Formula & System & Method & Remark & Thermochemical reaction threshold ΔE(0 K) [eV] \\
\hline
gas-phase dissociative electron attachment e⁻ + CF2=CFCH=CH2 → CH2CHCCF2 + F⁻ & parent molecule: 1,1,2-trifluoro-1,3-butadiene & PBE0-D3(BJ)//ωB97X-D3(BJ) & not checked against measurements & 1.49 \\
the gas-phase dissociative ionization e⁻ + OH → O⁺ + H + 2 e⁻ & - & PBE0-D3(BJ)//ωB97X-D3(BJ) & not checked against measurements & 18.14 \\
dissociative electron attachment to gas-phase GeF₂Br yielding GeF₂⁻ + Br & - & r2SCAN-D4//ωB97X-D3(BJ) & not checked against measurements & 0.49 \\
dissociative electron attachment to gas-phase OsO₂F yielding OsO₂⁻ + F & - & B2GP-PLYP-D3(BJ)//ωB97X-D3(BJ) & not checked against measurements & 2.22 \\
gas-phase electron-impact dissociative ionization SeF₃ + e⁻ → F⁺ + SeF₂ + 2e⁻ & - & PBE0-D3(BJ)//ωB97X-D3(BJ) & not checked against measurements & 20.18 \\
gas-phase ion-pair formation e⁻ + NHiPr → iPr⁺ + NH⁻ + e⁻ & parent molecule: isopropylaminyl radical & r2SCAN-D4//ωB97X-D3(BJ) & not checked against measurements & 10.28 \\
the gas-phase ion-pair formation e⁻ + YCl2(NEtMe) → YCl2⁻ + NEtMe⁺ (rearranged) + e⁻ & - & r2SCAN-D4//ωB97X-D3(BJ) & not checked against measurements & 7.78 \\
C₂H₃⁺ formation from gas-phase C₂H₄ (e⁻ + C₂H₄ → C₂H₃⁺ + H + 2e⁻) & parent molecule: ethylene & PBE0-D3(BJ)//ωB97X-D3(BJ) & - & 13.25 \\
the gas-phase dissociative electron attachment e⁻ + TiCpMe → TiMe + Cp⁻ & - & r2SCAN-D4//ωB97X-D3(BJ) & not checked against measurements & 2.41 \\
the gas-phase dissociative electron attachment e⁻ + CoI(CO) → Co(CO) + I⁻ & - & ωB97M-V//ωB97X-D3(BJ) & not checked against measurements; spin-contaminated & 0.55 \\
the gas-phase ion-pair formation e⁻ + BCpCl2 → BCl2⁺ + Cp⁻ + e⁻ & - & PBE0-D3(BJ)//ωB97X-D3(BJ) & not checked against measurements & 9.23 \\
gas-phase dissociative electron attachment e⁻ + Mo(cod)(CO)3 → Mo(cod)(CO)2⁻ + CO & cod: 1,5-cyclooctadiene & B2GP-PLYP-D3(BJ)//ωB97X-D3(BJ) & not checked against measurements & 0.96 \\